DFT results

With DFT (LDA), we obtain for the cubic CaZrF6 (001) surface [Fm-3m] (8.5 Å thick layer) a surface energy of 0.39 J/m². Calculations on the orthorhombic Cd3S2Se (010) surface [Fdd2] (6.3 Å thick layer) with DFT (r2SCAN) yield a surface energy of 0.44 J/m². Calculations on the (10-10) surface of Zr3NiCu2Al3 [P-62m] (16.9 Å film) with BEEF-vdW (remark: doubtful: it includes the strain energy of another functional's geometry) yield a surface energy of 2.04 J/m². Calculations on the hexagonal CaHSBr (11-20) surface [P63mc] (4.3 Å thick layer) with PET-OMAD-S (machine-learned potential) yield a surface energy of 0.26 J/m². With PET-OMAD-S (machine-learned potential), we obtain for the cubic ScIrBi (110) surface [F-43m] (9.0 Å thick layer) a surface energy of 1.09 J/m². Calculations on the orthorhombic TiHf2NbO8 (100) surface [Cmmm] (10.1 Å thick layer) with MS-PBEl (remark: doubtful: it includes the strain energy of another functional's geometry) yield a surface energy of 0.98 J/m². Calculations on the tetragonal K2CdGeSe4 (100) surface [I-42m] (4.0 Å thick layer) with MACE-MPA-0 (machine-learned potential) yield a surface energy of 0.20 J/m². With DFT (PBEsol), we obtain for the rhombohedral SrMg2Rh (11-20) surface [R3m] (4.6 Å thick layer) a surface energy of 0.65 J/m². With PET-OMat-S (machine-learned potential), we obtain for the monoclinic Sr2Ag2In (010) surface [C2/c] (12.2 Å thick layer) a surface energy of 0.58 J/m². With DFT (PBEsol), we obtain for the orthorhombic YIrGa (001) surface [Pnma] (15.4 Å thick layer) a surface energy of 1.64 J/m². With mBEEF, we obtain for the (11-20) surface of YTlGeBr6 [P312] (14.4 Å film) (remark: doubtful: it includes the strain energy of another functional's geometry) a surface energy of 0.16 J/m². Calculations on the ilmenite-type ZnSnO3 (10-11) surface [R-3] (17.5 Å thick layer) with rigid-ion Morse (force field) yield a surface energy of 2.51 J/m².